Q: What does r2SCAN + transition-state theory with r2SCAN vibrations give for Zr-Si divacancy in ZrSi (Cmcm) (remark: this method missed its lab check on diffusion in compounds)?
A: The log10 of the defect diffusion coefficient along the a axis in cm²/s at 300 °C is -19.3.

Q: What does detailed balance with unit sticking on rev-vdW-DF2 give for TiBr4 adsorbed on Si-terminated TiSi(210) (axes b < c < a) (remark: this method missed its lab check on binding energies)?
A: The base-10 logarithm of the desorption rate constant in s⁻¹ at 200 °C is -8.7, the base-10 logarithm of the desorption rate constant in s⁻¹ at 300 °C is -4.2 and the base-10 logarithm of the desorption rate constant in s⁻¹ at 400 °C is -1.1.

Q: What does binary-encounter-Bethe (BEB) theory on Hartree-Fock orbitals with an ωB97M-V threshold give for gaseous SeO2(OH) (name: hydroxodioxoselenium) (remark: not checked against measurements; its ionization threshold is unsure)?
A: The maximum total electron-impact ionization cross section is 6.94 Å² and the position of the maximum in the electron ionisation cross-section is 96 eV.

Task: estimate the GGA-PBEsol result for a 4-atom Ag cluster on TiN(111), with a full layer of F in the places of the next N (lowest form found, unreacted with the surface) (remark: the same calculation in r2SCAN+rVV10 missed its lab check; a larger cell may hold a lower, longer shape; a cluster changed between flat and heaped in this method; an idealized termination; the flat form isn't level).
Answer: binding energy per atom relative to isolated adatoms (positive = bound) 1.34 eV, single-atom removal energy, referenced to an isolated adatom on the surface 2.04 eV, formation energy per atom with respect to bulk metal 1.70 eV, average energy per atom needed to remove all atoms of the cluster from the surface to vacuum as free atoms 1.39 eV and fragmentation energy into adsorbed clusters of 2 and 2 atoms 1.43 eV

Q: What does RPBE//rev-vdW-DF2 give for SiCl2 on Si-terminated TaSi2(10-12) (remark: the same calculation in rev-vdW-DF2 missed its lab check on binding energies)?
A: The ΔG_ads (harmonic approximation, 200 °C, 10 Pa) is -0.07 eV, the ΔG_ads (harmonic approximation, 300 °C, 10 Pa) is 0.18 eV and the ΔG_ads (harmonic approximation, 400 °C, 10 Pa) is 0.43 eV.

Task: estimate the ωB97X-D3(BJ) result for gaseous MoF4(NH2)⁺ (singlet, cation of: amidotetrafluoromolybdenum).
Answer: net Hirshfeld charge on the Mo atom 1.27 e, Hirshfeld charge on each F atom -0.11 e and Hirshfeld group charge q(NH2) of the amido ligand 0.18 e

Q: What does HSE give for substitutional Nb (Nb_{Ge}) in Ge-I (Δμ_i = 0 for all elements, relative to the elemental phases) (remark: an unsure finite-size correction; a hybrid suits this metal reservoir poorly; not checked against measurements)?
A: The formation energy (E_F = E_g/2) is 3.14 eV, the equilibrium charge state for a mid-gap Fermi level is 0.00 e, the ΔE_f(q = +1) with the Fermi energy at the VBM is 2.99 eV, the ΔE_f(q = 0) with the Fermi energy at the VBM is 3.14 eV, the ΔE_f(q = -1) with the Fermi energy at the VBM is 3.59 eV and the ΔE_f(q = -2) with the Fermi energy at the VBM is 4.17 eV.

Task: estimate the DFT-LDA result for wurtzite Ga0.75Sc0.25N with Y on 12.5% of the cation sites (stress-free, one quasi-random Ga30Sc12Y6N48 cell) (remark: not checked against measurements).
Answer: longitudinal sound velocity v_33^D 6.63 km s⁻¹

Q: What does transition-state theory on ωB97M-V//r2SCAN+rVV10 give for the reaction O-HfCl3* + tBuOH → O-HfCl2(OtBu)* + HCl (co-reactant's ligand exchange; following O-H* + HfCl4 → O-HfCl3* + HCl; the grafted Hf is bonded to one O and one OH of the surface) on α-cristobalite SiO2(101) with 4.9 single silanols per nm² (1.63 nm² cell) (remark: r2SCAN+rVV10 missed its lab check on barriers; the products lie above the transition state)?
A: The base-10 logarithm of the rate constant (s⁻¹) at 100 °C, with the adsorbed state as the initial state is 0.1, the base-10 logarithm of the rate constant (s⁻¹) at 200 °C, with the adsorbed state as the initial state is 2.7, the base-10 logarithm of the rate constant (s⁻¹) at 300 °C, with the adsorbed state as the initial state is 4.3 and the base-10 logarithm of the rate constant (s⁻¹) at 400 °C, with the adsorbed state as the initial state is 5.5.

Task: estimate the ωB97M-V//r2SCAN+rVV10 result for the reaction Ru(EtCp)* + H2 → RuH(EtCp)* + H* (with that H on an atom that held the fragment) on amorphous Al2O3 with 7.2 OH per nm², carrying the product of O-H* + Ru(EtCp)2 → O-Ru(EtCp)* + EtCpH (1.11 nm² cell) (remark: not checked against measurements; one patch of a glass that a learned potential made; the adsorbed molecule has a nearly broken bond; the slab has a lower form).
Answer: E_a from the adsorbed state 1.03 eV

Q: What does r²SCAN give for I trapped at a vacancy in Cu (Fm-3m) (remark: not checked against measurements; the small cell strains the interstitial, raising its energy)?
A: The common logarithm of the vacancy content per matrix atom that puts half of the I in I–vacancy complexes at 100 °C is -59.5, the common logarithm of the vacancy content per matrix atom that puts half of the I in I–vacancy complexes at 400 °C is -32.4 and the common logarithm of the vacancy content per matrix atom that puts half of the I in I–vacancy complexes at 800 °C is -19.9.

Task: estimate the ωB97M-V//ωB97X-D3(BJ) result for the gas-phase dissociation AlMe(O2CH)⁻ (rearranged) → Al(O2CH) + CH3⁻ (remark: not checked against measurements).
Answer: energy change on dissociation at 0 K 2.85 eV

Q: What does B3LYP-D4/C-PCM with 12 explicit outer waters give for [Ru(C2H3O2)(H2O)5]²⁺ in aqueous solution (octahedral, doublet, ligand bound by 1 carboxyl O; ligand, in any protonation state: acetate) (remark: a structure keeps a stray imaginary mode)?
A: The avg. d(Ru–O_carboxyl) is 2.035 Å, the mean bond length ⟨Ru–O_w⟩ is 2.065 Å, the H-bond count with outer waters (solute as donor) is 9 and the number of HOH···solute hydrogen bonds from the outer waters is 4.

Task: estimate the RPBE//rev-vdW-DF2 result for the reaction RuF5* + SiCl3* → RuF4* + SiCl3F* on Ru/Si-terminated CsCl-type RuSi(110) (remark: this method puts whole depositions too far uphill).
Answer: ΔE of reaction with adsorbates at infinite separation 0.01 eV

Task: estimate the transition-state theory on HSE06-D3(BJ)//r2SCAN+rVV10 result for the reaction [C2H5O]* + Ru(tmm)(CO)3 → [C2H5O]Ru(tmm)(CO)2* + CO (Ru(tmm)(CO)3 = tricarbonyl(trimethylenemethane)ruthenium) at a full inhibitor layer of ethanol (bound by EtOH + OH* → C2H5O* + H2O; 4.1 per nm²), less one molecule per cell, on a-TiO2 with an OH site density of 4.1 sites/nm² (1.46 nm² surface unit cell, gas-phase pressure of 10 Pa) (remark: not checked against measurements; an unconfirmed saddle; one patch of a glass that a learned potential made; with estimated vibrations).
Answer: E_a(from adsorbed state, 250 °C) in the Arrhenius rate law 1.70 eV, log10 of the forward rate constant from the adsorbed state (s⁻¹) at 250 °C -3.9, log10(k_rev/s⁻¹) at 250 °C 5.7 and log10 of the reaction probability at 250 °C -15.3

Q: What does ωB97X-D3(BJ) give for gaseous MoCl(CO)⁺ (quintet, cation of: carbonylchloromolybdenum)?
A: The mode 1 harmonic frequency (6 modes sorted low to high) is 67 cm-1, the mode 2 harmonic frequency (6 modes sorted low to high) is 298 cm-1, the mode 3 harmonic frequency (6 modes sorted low to high) is 324 cm-1, the mode 4 harmonic frequency (6 modes sorted low to high) is 328 cm-1, the mode 5 harmonic frequency (6 modes sorted low to high) is 458 cm-1 and the mode 6 harmonic frequency (6 modes sorted low to high) is 2306 cm-1.

Q: What does r²SCAN give for the 180° domain wall on (21-30) in wurtzite ZnS (an IDB* with a kink every 2½ cells, whose step moves those kinks) (remark: not checked against measurements)?
A: The domain-wall energy is 177.5 mJ/m², the barrier to domain-wall propagation by one step, whole wall moving together is 86.7 mJ/m² and the change in polarization across the domain wall is 127.2 μC cm⁻².

Task: estimate the PW6B95-D3(BJ)//ωB97X-D3(BJ) result for the gas-phase protolysis WF6 + (CH3)3CNH2 → W((CH3)3CNH)F5 + HF (remark: the same calculation in ωB97M-V missed its lab check on activation energies).
Answer: activation enthalpy at 298 K relative to the separated reactants on the singlet surface 86.0 kJ/mol

Q: What does scalar-relativistic CCSD(T) give for the Sn–Os pair (neutral atoms, isolated) (state: lowest found, energy reference: free atoms) (remark: not checked against measurements; lacks spin-orbit coupling, which matters here)?
A: The interaction energy at a separation of 1.1 Å is 191.2 eV, the interaction energy at a separation of 1.2 Å is 123.9 eV, the interaction energy at a separation of 1.3 Å is 80.31 eV, the interaction energy at a separation of 1.4 Å is 52.04 eV, the interaction energy at a separation of 1.5 Å is 33.68 eV and the interaction energy at a separation of 1.6 Å is 21.21 eV.

Q: What does r2SCAN+rVV10 give for the reaction In(CH3)3(g) + H* → In(CH3)2* + CH4(g) (exchange with a surface group; the molecule's C atom bonds to the surface group's H atom, and the rest of the molecule stays on the surface) at a surface N adatom on N-adatom 2×2 surface of InN(0001), covered with H (lateral cell area of 1.30 nm²) (remark: not checked against measurements)?
A: The reactant adsorption energy (negative if bound) is -0.82 eV, the reaction energy after desorption of the gaseous product, relative to the separated reactants is -0.85 eV, the energy change from separated reactants to products still adsorbed on the surface is -1.10 eV and the product desorption energy is 0.25 eV.

Q: What does scalar-relativistic MP2 give for the La–Os pair (neutral atoms, isolated) (state: lowest found, energy reference: free atoms) (remark: not checked against measurements; lacks spin-orbit coupling, which matters here; far from CCSD(T), as second order isn't enough)?
A: The interaction energy at a separation of 1.5 Å is 20.91 eV, the interaction energy at a separation of 1.6 Å is 8.953 eV, the interaction energy at a separation of 1.8 Å is -3.007 eV and the interaction energy at a separation of 2 Å is -6.775 eV.

Q: What does ωB97X-D3(BJ) give for an intermediate of the gas-phase reaction Hf(CH3O)3Cp + HOSiH2OSiH2OH → Hf(OSiH2OSiH2OH)(CH3O)2Cp + CH3OH (singlet, whose only reacting bonds are the old Hf-O and the old H-O and the new Hf-O and the new H-O, off the path; path: direct proton transfer from the second OH; second reactant: a molecular model of a pair of neighbouring silanols; surface modeled: silica)?
A: The r_Hf–O (bond cleaved in the reaction) is 2.38 Å, the Mayer bond order (MBO) of the Hf–O bond cleaved during the reaction is 0.31, the H-O distance (shorter bond that the reaction breaks) is 0.99 Å, the H-O Mayer bond order (shorter bond that the reaction breaks) is 0.82, the H-O distance (longer bond that the reaction breaks) is 2.17 Å and the H-O Mayer bond order (longer bond that the reaction breaks) is 0.00.

Q: What does RPBE on r2SCAN geometries give for one impact of a neutral 4 eV Xe atom on bare (111) face of Pt (45° off-normal incidence, aimed along a line 1.09 Å from one top-layer Pt atom and 1.00 Å from another, substrate temperature 0 K, at the instant of maximum force on the projectile) (remark: not checked against measurements; one trajectory, not a mean)?
A: The potential energy referenced to the undisturbed surface and a distant projectile is 2.57 eV.

Q: What does r2SCAN+rVV10 give for the reaction Fe* + 2 Cl* + CO(g) → Fe vacancy + FeCl2(CO)(g) at a top Fe atom (originally bonded to 5 Cl) on FeCl2 (10-14) (A = 1.50 nm² per surface cell) (remark: not checked against measurements; includes a rearrangement of the surface; the vacancy's form may be peculiar to r2SCAN+rVV10)?
A: The ΔE_overall per atom removed is 1.46 eV.